formula, space group, system, method, remark, result
BaNi₃Ga₂, No. 2, "(100) facet, film thickness 8.2 Å", DFT-PBEsol, -, density of states within about 0.2 eV of the Fermi level 0.693 states/eV per atom
TaRh₂Zn, No. 139, "(100) facet, film thickness 4.1 Å", r2SCAN+SOC, -, density of states within about 0.2 eV of the Fermi level 0.765 states/eV per atom
VRh₅, -, "(010) film, thickness ~11 Å, Pd replacing the outermost Rh atoms", DFT-r2SCAN, -, density of states within about 0.2 eV of the Fermi level 1.015 states/eV per atom
Y2Zr2N3, C2/m, "(001) surface, 5.5 Å film", LDA (VWN), -, density of states within about 0.2 eV of the Fermi level 1.006 states/eV per atom
ordered In₀.₂₅Ga₀.₇₅, -, "(100) film, thickness ≈ 8 Å, indexed as {110} in the underlying tetragonal cell, Zn substituted for the outermost Ga", DFT-PBEsol, doubtful, density of states within about 0.2 eV of the Fermi level 0.411 states/eV per atom
Sc₃CoIn₂, No. 123, -, DFT-r2SCAN, -, density of states within about 0.2 eV of the Fermi level 0.305 states/eV per atom; spin polarisation near the Fermi level 10.25 %; largest spin moment on one atom 1.601 μB
MgYZn, No. 189, "(10-10) facet, film thickness 12.9 Å", DFT-r2SCAN, -, density of states within about 0.2 eV of the Fermi level 0.874 states/eV per atom
BaMgAu2Zn, I-4m2, -, HISS, -, density of states within about 0.2 eV of the Fermi level 0.350 states/eV per atom
SrNiCuSi, No. 187, "(11-20) facet, film thickness 6.1 Å", DFT-r2SCAN, -, density of states within about 0.2 eV of the Fermi level 0.771 states/eV per atom
Y2NiZn, -, "(110) film, about 10 Å thick, with Lu for the outermost Y", BEEF-vdW, -, density of states within about 0.2 eV of the Fermi level 0.676 states/eV per atom
PdV₂S₂Se₄, No. 12, -, DFT-HSE06, -, density of states within about 0.2 eV of the Fermi level 0.162 states/eV per atom
ScPd3Au3, R-3, "(0001) surface, 9.3 Å film", DFT-HSE06, -, density of states within about 0.2 eV of the Fermi level 0.307 states/eV per atom
CrIr2Zn, P4/mmm, "(110) surface, 5.8 Å film", vdW-DF-cx, doubtful, density of states within about 0.2 eV of the Fermi level 0.961 states/eV per atom; spin polarisation near the Fermi level 21.31 %; largest spin moment on one atom 1.731 μB
Sc₅PdNi₄, No. 123, "(110) facet, film thickness 8.9 Å", r2SCAN+rVV10, -, density of states within about 0.2 eV of the Fermi level 0.646 states/eV per atom
Mg₃AuAg₂, No. 123, -, LDA (VWN), -, density of states within about 0.2 eV of the Fermi level 0.295 states/eV per atom
Au₃Ag₂Sn₂, No. 12, -, DFT-r2SCAN, -, density of states within about 0.2 eV of the Fermi level 0.326 states/eV per atom